First-principles data

## MgCl2 (magnesium chloride) [Fm-3m, No. 225]
r²SCAN results
density: 2.507 g/cm³
mean distance to the nearest neighbour: 2.736 Å
lattice constant a: 6.318 Å
mean distance from the Cl site to its 4 nearest neighbours: 2.736 Å
measured: MgCl2 (hexagonal, R-3m): density 2320 kg/m³ (298 K)

## C8H5IN2O6 [P-1, No. 2]
rVV10 results
density: 2.231 g/cm³
mean distance to the nearest neighbour: 1.257 Å
lattice constant a: 4.836 Å
lattice constant b: 9.442 Å
lattice constant c: 12.20 Å
mean distance from the I site to its first shell of neighbours: 2.108 Å

## SiP (silicon phosphide) [C2/m, No. 12]
r2SCAN+D3(BJ) results
density: 2.407 g/cm³
mean distance to the nearest neighbour: 2.257 Å
lattice constant a: 15.70 Å
lattice constant b: 3.514 Å
lattice constant c: 9.278 Å
β of the conventional cell: 107.2 °
measured: SiP (Cmc21): density 2.4 g/cm³ (powder)

## PdMoO4 [P2/c]
r²SCAN results
density: 6.425 g/cm³
mean distance to the nearest neighbour: 1.883 Å
lattice constant a: 4.702 Å
lattice constant b: 5.915 Å
lattice constant c: 4.952 Å
β of the conventional cell: 91.66 °

## Sb6AlN3As4 [R3m, No. 160]
PBEsol results
density: 6.319 g/cm³
mean distance to the nearest neighbour: 2.450 Å
lattice constant a: 3.674 Å
lattice constant c: 74.15 Å
mean distance from the Sb site to its first shell of neighbours: 2.818 Å

## Y2S2Te [I4/mmm]
r²SCAN results
density: 4.485 g/cm³
mean distance to the nearest neighbour: 2.870 Å
lattice constant a: 4.475 Å
lattice constant c: 13.66 Å
mean distance from the Y site to its 4 nearest neighbours: 2.653 Å

## Co3Mo2Al [P4/mmm, No. 123]
r²SCAN results
density: 8.998 g/cm³
mean distance to the nearest neighbour: 2.515 Å
lattice constant a: 2.668 Å
lattice constant c: 10.26 Å
mean distance from the Co site to its 14 nearest neighbours: 2.707 Å

## CuSbTe [Pmn21, No. 31]
r²SCAN results
density: 7.172 g/cm³
mean distance to the nearest neighbour: 2.679 Å
lattice constant a: 4.041 Å
lattice constant b: 5.362 Å
lattice constant c: 6.687 Å
mean distance from the Te site to its 4 nearest neighbours: 2.752 Å

## anti-Ruddlesden-Popper Sr4Sb2O [I4/mmm]
PBEsol results
density: 4.855 g/cm³
mean distance to the nearest neighbour: 2.828 Å
lattice constant a: 4.937 Å
lattice constant c: 17.12 Å
mean distance from the Sr site to its first shell of neighbours: 2.605 Å

## Cs2N3I [P4/mbm, No. 127]
r²SCAN results
density: 3.938 g/cm³
mean distance to the nearest neighbour: 2.348 Å
lattice constant a: 6.561 Å
lattice constant c: 8.516 Å
mean distance from the I site to its 18 nearest neighbours: 4.248 Å

## TiPtNiMg [F-43m, No. 216]
r²SCAN results
density: 9.323 g/cm³
mean distance to the nearest neighbour: 2.662 Å
lattice constant a: 6.147 Å
mean distance from the Mg site to its 12 nearest neighbours: 2.799 Å

## NiTlTe [C2/m, No. 12]
r²SCAN results
density: 8.639 g/cm³
mean distance to the nearest neighbour: 2.575 Å
lattice constant a: 12.22 Å
lattice constant b: 3.854 Å
lattice constant c: 6.390 Å
β of the conventional cell: 93.39 °

## Zr7AlN2 [Fm-3m, No. 225]
r²SCAN results
density: 6.245 g/cm³
mean distance to the nearest neighbour: 2.446 Å
lattice constant a: 9.036 Å
mean distance from the Zr site to its first shell of neighbours: 2.727 Å

## ScNi6Zn [P-6m2, No. 187]
PBEsol results
density: 8.276 g/cm³
mean distance to the nearest neighbour: 2.477 Å
lattice constant a: 5.116 Å
lattice constant c: 4.095 Å
mean distance from the Sc site to its 12 nearest neighbours: 2.566 Å

## Ag3Co3Al [R3m]
PBEsol results
density: 9.217 g/cm³
mean distance to the nearest neighbour: 2.591 Å
lattice constant a: 2.699 Å
lattice constant c: 45.19 Å
mean distance from the Co site to its 12 nearest neighbours: 2.658 Å

## Nb2MoCo6Al3 [P4/mmm, No. 123]
PBEsol results
density: 8.111 g/cm³
mean distance to the nearest neighbour: 2.484 Å
lattice constant a: 2.737 Å
lattice constant c: 19.58 Å
mean distance from the Nb site to its 8 nearest neighbours: 2.645 Å

## Hf3NiCo2 [P-3m1, No. 164]
PBEsol results
density: 12.91 g/cm³
mean distance to the nearest neighbour: 2.689 Å
lattice constant a: 4.419 Å
lattice constant c: 10.83 Å
mean distance from the Ni site to its 8 nearest neighbours: 2.709 Å

## IrAgNi2Al4 [R-3m, No. 166]
r²SCAN results
density: 8.218 g/cm³
mean distance to the nearest neighbour: 2.517 Å
lattice constant a: 4.212 Å
lattice constant c: 20.73 Å
mean distance from the Ag site to its 8 nearest neighbours: 2.616 Å

## BaCoBi2 [Cmcm, No. 63], spins alternating (100) planes
r²SCAN results
remark: doubtful: the run may have ended in a false, metastable or unconverged electronic or spin state
density: 8.655 g/cm³
mean distance to the nearest neighbour: 2.880 Å

## SbN3 [R3, No. 146]
r²SCAN results
density: 5.312 g/cm³
mean distance to the nearest neighbour: 1.619 Å
lattice constant a: 7.359 Å
lattice constant c: 3.275 Å
mean distance from the N site to its 2 nearest neighbours: 1.424 Å

## 1T-TaS2 [P-3m1]
r2SCAN+D3(BJ) results
density: 7.013 g/cm³
mean distance to the nearest neighbour: 2.464 Å
lattice constant a: 3.363 Å
lattice constant c: 5.925 Å
shortest distance from Ta to another atom: 2.464 Å
measured: density 7.16 g/cm³ (1s, x-ray), a = 3.36, c = 5.9 Å (octahedral coordination)

## Fe5Sn2Si [Cmmm, No. 65]
PBEsol results
remark: not the ground state
density: 9.028 g/cm³
mean distance to the nearest neighbour: 2.471 Å
lattice constant a: 5.767 Å
lattice constant b: 12.04 Å
lattice constant c: 5.770 Å
mean distance from the Sn site to its 14 nearest neighbours: 2.776 Å

## BaLaFe2O5 [P4/mmm, No. 123]
PBEsol results
density: 6.796 g/cm³
mean distance to the nearest neighbour: 2.113 Å
lattice constant a: 3.903 Å
lattice constant c: 7.507 Å
mean distance from the La site to its 8 nearest neighbours: 2.505 Å

## PbSi2Ge3 [F222, No. 22]
r²SCAN results
density: 5.481 g/cm³
mean distance to the nearest neighbour: 2.471 Å